At the r2SCAN level, W on Ga's site with added H near the interface of amorphous SiO2 on amorphous InGaZnO4 (6.1 Å into the amorphous InGaZnO4 from interface 1) (remark: one site in one model; includes a wider rearrangement of the stack; not checked against measurements) shows a binding energy (positive if bound) relative to a free H atom (charge +2 before and after) of 2.47 eV.

At the HSE06 level, substitutional Al on an Ga site with added H near the amorphous Al2O3/amorphous InGaZnO4 interface (z = 0.4 Å into amorphous InGaZnO4, with z = 0 at interface 1) (remark: one site in one model; not checked against measurements) shows a binding energy (positive if bound) relative to a free H atom (Fermi level at the VBM of amorphous InGaZnO4) of 5.99 eV, a binding energy (positive if bound) relative to a free H atom (Fermi level at mid-gap of amorphous InGaZnO4) of 4.68 eV and a binding energy (positive if bound) relative to a free H atom (Fermi level at the CBM of amorphous InGaZnO4) of 3.37 eV.